compound, system, functional, remark, "excess-N formation energy E_f relative to the stoichiometric interface (μ_N from N2 at 0 K, uncorrected) [eV per N added]"
a shorted capacitor of wurtzite Al0.67Sc0.33N (0001) between Ti-ended TiN(111) electrodes, "8 cation planes thick, ordered alloy with zigzag chains of the rarer cation, rock-salt TiN strained to fit the film, abrupt single-domain model, with 2/3 N added for each outermost cation at its top interface, polarized toward the top interface", PBEsol with a finer k-mesh on r²SCAN+rVV10 geometries, not checked against measurements; the electrode is strained by up to 5.6%; includes any change in the interface's reconstruction, -2.51
ferroelectric Pca2_1 Hf0.5Zr0.5O2(111) film sandwiched between Ru(0001) electrodes under short-circuit conditions, "thickness: 6 cation planes, alloy: ordered, electrodes: hcp Ru strained to the film, model: abrupt single-domain, P reference: cubic fluorite, top interface: +1/2 N per outermost cation, P direction: bottom to top", RPBE on r²SCAN+rVV10 geometries, not checked against measurements; includes any change in the interface's reconstruction, -0.42
Mo(110)/wz-Al0.67Sc0.33N(0001)/Mo(110) heterostructure under short-circuit conditions, "8 cation planes thick, ordered alloy with zigzag chains of the rarer cation, bcc Mo strained to fit the film, abrupt single-domain model, with 1 N added for each outermost cation at its top interface, polarized toward the top interface", PBEsol on r²SCAN+rVV10 geometries, not checked against measurements; includes any change in the interface's reconstruction, -1.76
short-circuited TiN(111)/Pca2_1-Hf0.5Zr0.5O2(001)/TiN(111) heterostructure with each electrode terminated by its Ti plane, "film: 8 cation layers of ordered alloy, electrodes: rock-salt TiN strained to film, model: abrupt and single-domain, P reference: cubic fluorite, top interface: 1/2 N added per outermost cation, P direction: away from top", RPBE on r²SCAN+rVV10 geometries, not checked against measurements; the film became distorted at an interface; the reference film became distorted at an interface; includes any change in the interface's reconstruction, -2.92
a shorted capacitor of wurtzite Al0.67Sc0.33N (0001) between Al(111) electrodes, "8 cation planes thick, ordered alloy with zigzag chains of the rarer cation, fcc Al strained to fit the film, abrupt single-domain model, with 1/3 N added for each outermost cation at its top interface, polarized away from the top interface", PBEsol on r²SCAN+rVV10 geometries, not checked against measurements; an electrode reconstructed; an electrode reconstructed in the reference capacitor; includes any change in the interface's reconstruction, -2.43
ferroelectric Pca2_1 Hf0.5Zr0.5O2(001) film sandwiched between Mo(110) electrodes under short-circuit conditions, "t = 8 cation layers, ordered alloy, bcc Mo strained to film, monodomain, abrupt interfaces, P = 0 for cubic fluorite, +1/2 N per outermost cation at top interface, P up (toward top)", PBEsol on r²SCAN+rVV10 geometries, not checked against measurements; includes any change in the interface's reconstruction, -2.18
Pt(111)/wz-Al0.67Sc0.33N(0001)/Pt(111) heterostructure under short-circuit conditions, "8 cation planes thick, ordered alloy with zigzag chains of the rarer cation, fcc Pt strained to fit the film, single domain, with 1 N added for each outermost cation at its top interface, polarized toward the top interface", LDA on r²SCAN+rVV10 geometries, not checked against measurements; includes any change in the interface's reconstruction, 0.25